gaseous RhCp(NCMe), name: (acetonitrile)(cyclopentadienyl)rhodium
functional: G0W0@ωB97X-D3(BJ)//ωB97X-D3(BJ)
remark: not checked against measurements
binding energy of occupied level 19 counted down from the HOMO, degenerate levels counted once: 23.4 eV
binding energy of occupied level 20 counted down from the HOMO, degenerate levels counted once: 27.1 eV
binding energy of occupied level 21 counted down from the HOMO, degenerate levels counted once: 27.5 eV

gaseous FeF2(CO)3, name: tricarbonyldifluoroiron
functional: G0W0@ωB97X-D3(BJ)//ωB97X-D3(BJ)
remark: not checked against measurements
binding energy of occupied level 19 counted down from the HOMO, degenerate levels counted once: 17.0 eV
binding energy of occupied level 20 counted down from the HOMO, degenerate levels counted once: 17.6 eV
binding energy of occupied level 21 counted down from the HOMO, degenerate levels counted once: 18.0 eV
binding energy of occupied level 22 counted down from the HOMO, degenerate levels counted once: 20.6 eV
binding energy of occupied level 23 counted down from the HOMO, degenerate levels counted once: 33.7 eV
binding energy of occupied level 24 counted down from the HOMO, degenerate levels counted once: 36.8 eV

gaseous FeCpMe(CO)2, name: dicarbonyl(cyclopentadienyl)(methyl)iron
functional: G0W0@ωB97X-D3(BJ)//ωB97X-D3(BJ)
remark: not checked against measurements
binding energy of occupied level 19 counted down from the HOMO, degenerate levels counted once: 23.1 eV
binding energy of occupied level 20 counted down from the HOMO, degenerate levels counted once: 27.6 eV
binding energy of occupied level 21 counted down from the HOMO, degenerate levels counted once: 34.4 eV

gaseous WCl5(NHtBu), name: (tert-butylamido)pentachlorotungsten
functional: G0W0@ωB97X-D3(BJ)//ωB97X-D3(BJ)
remark: not checked against measurements
binding energy of occupied level 19 counted down from the HOMO, degenerate levels counted once: 16.6 eV
binding energy of occupied level 20 counted down from the HOMO, degenerate levels counted once: 17.0 eV
binding energy of occupied level 21 counted down from the HOMO, degenerate levels counted once: 19.3 eV
binding energy of occupied level 22 counted down from the HOMO, degenerate levels counted once: 23.1 eV
binding energy of occupied level 23 counted down from the HOMO, degenerate levels counted once: 24.4 eV
binding energy of occupied level 24 counted down from the HOMO, degenerate levels counted once: 24.5 eV